Simulation summary

Compound, System, Theory, Remark, Result
amorphous InGaZnO4 generated with a cooling rate of 3 K/ps, "O atom (bonded to 3 In and 1 Ga at 1.90 to 2.27 Å), pristine structure from quench run 3", r²SCAN with semicore states, such values missed their lab check; a learned potential made the glass, oxygen-17 quadrupolar coupling C_Q -2.87 MHz
"amorphous multicomponent oxide with In, Ga and Zn cations in a mole ratio of 1:3:2", "O atom (bonded to 2 Ga and 1 Zn; 3.66 Å from the defect) at an O vacancy (charge +2; the missing O was bonded to 1 Ga and 2 Zn; nearest metals Zn at 2.4 Å, Zn at 2.6 Å, Ga at 2.8 Å, Ga at 3.4 Å and Ga at 3.4 Å)", HSE06 on r²SCAN geometries, such values missed their lab check; a learned potential made the glass, oxygen-17 quadrupolar coupling C_Q 6.13 MHz
"amorphous multicomponent oxide with In, Ga and Zn cations in a mole ratio of 1:1:2", "O atom (bonded to 2 Ga and 1 Zn; 3.58 Å from the defect) at an O vacancy holding one H (charge +1; as H on metal; the missing O was bonded to 2 Ga and 1 Zn; nearest metals Ga at 1.8 Å, Ga at 2.1 Å, Ga at 3.2 Å, Zn at 3.4 Å and Zn at 3.4 Å)", LAK on r²SCAN geometries, such values missed their lab check; a learned potential made the glass; includes a lasting rearrangement of the glass, oxygen-17 quadrupolar coupling C_Q 6.50 MHz
"amorphous multicomponent oxide with In, Ga and Zn cations in a mole ratio of 1:3:6", "O atom (bonded to 1 Ga and 3 Zn; 2.34 Å from the defect) at interstitial H (charge -1; as a hydroxyl; nearest metals Zn at 2.4 Å, Ga at 2.4 Å, Zn at 2.6 Å, Ga at 2.9 Å and Zn at 3.2 Å)", DFT (r2SCAN), "such values missed their lab check; a learned potential made the glass; it may ionize in a larger cell; metals trap two of the electrons, and in HSE06 such forms are almost never as stable as charge +1", oxygen-17 quadrupolar coupling C_Q -2.24 MHz; η_Q 0.81